Calculated properties

| Compound | Symmetry | System | Theory | Remark | Result |
|---|---|---|---|---|---|
| β-N₄Si₃ | - | hafnium replacing silicon complexed with oxygen in an interstitial position, charge -1, spin 1/2, about C1 symmetry, nucleus: O with 1 Si at 1.79 Å, 1 Hf at 2.04 Å and 1 N at 2.06 Å, part of the defect and with the most spin | DD-PBE0 on HSE06 geometries | this charge is never the stable one | isotropic ¹⁷O hyperfine coupling a -38.5 MHz; axial ¹⁷O hyperfine coupling b (A∥ = a + 2b) -81.0 MHz; quadrupole coupling eQVzz/h of ¹⁷O -6.20 MHz; net spin on the atom (in its Voronoi cell) 0.489 electrons |
| monoclinic HfO₂ | P2₁/c, #14 | scandium replacing hafnium complexed with tantalum replacing hafnium, charge -1, spin 1/2, about C1 symmetry, nucleus: O with 1 Hf at 2.01 Å, 1 Ta at 2.02 Å and 1 Sc at 2.15 Å, 2.02 Å from the atom with the most spin | r2SCAN on HSE06 geometries | in a test radical the isotropic part was over 25% off the all-electron value | isotropic ¹⁷O hyperfine coupling a 0.92 MHz; axial ¹⁷O hyperfine coupling b (A∥ = a + 2b) -3.24 MHz |
| theta-Al₂O₃ | - | magnesium replacing aluminum complexed with magnesium replacing aluminum, charge +1, spin 3/2, on the Al site with 4 O at a mean 1.77 Å and the Al site with 6 O at a mean 1.93 Å, about C1 symmetry, nucleus: O with 2 Al at 1.82 to 1.92 Å and 1 Mg at 1.93 Å, 3.1 Å from the atom with the most spin | hybrid DFT (HSE06) | - | isotropic ¹⁷O hyperfine coupling a -18.4 MHz; axial ¹⁷O hyperfine coupling b (A∥ = a + 2b) -35.0 MHz; quadrupole coupling eQVzz/h of ¹⁷O -10.4 MHz; field-gradient asymmetry η 0.33; net spin on the atom (in its Voronoi cell) 0.658 electrons; net s spin on the atom (in its PAW sphere) 0.012 electrons |
| cubic Y2O3 | Ia-3 | Ni on Y's site, charge -2, spin 1/2, on the Y site with 6 O at a mean 2.28 Å, about C1 symmetry, nucleus: O with 1 Ni at 2.01 Å and 3 Y at 2.21 to 2.31 Å, 2.01 Å from the atom with the most spin | PBEsol on HSE06 geometries | - | isotropic ¹⁷O hyperfine coupling a -0.79 MHz; axial ¹⁷O hyperfine coupling b (A∥ = a + 2b) -4.79 MHz; quadrupole coupling eQVzz/h of ¹⁷O -2.99 MHz; net spin on the atom (in its Voronoi cell) 0.025 electrons |